DFT results

r2SCAN run on amorphous InGaZnO4, Ga atom (bonded to 4 O and 1 H; to 4 O without the defect; 1.88 Å from the defect) at interstitial H (charge -1; as H on metal; nearest metals In at 1.7 Å, Ga at 1.9 Å, Ga at 2.9 Å, In at 3.4 Å and In at 3.5 Å) (remark: not checked against measurements; a learned potential made the glass; usually not the lowest form at this charge; without the cell's charged background, about 0.2 eV higher per unit of positive charge; with the core hole its sign may differ) finished: Ga 1s XPS binding energy shift (initial-state approximation) referenced to the mean of all Ga sites in the defect-free film = -0.13 eV, initial-state gallium 1s core-electron binding energy minus that of the same atom without the defect = -0.17 eV